When Zr3CuZn2 (#123) is calculated with r2SCAN, the number of 4d electrons per zirconium atom in filled states is 3.4, the band center ε_4d − E_F of occupied Zr states is -1.70 eV, the number of 3d electrons per copper atom in filled states is 9.6, the band center ε_3d − E_F of occupied Cu states is -3.21 eV, the number of 3d electrons per zinc atom in filled states is 9.9 and the band center ε_3d − E_F of occupied Zn states is -7.24 eV.

When Mg4Au5Ga (P4/mmm) is calculated with r2SCAN, the ΔH_f is -0.50 eV atom⁻¹.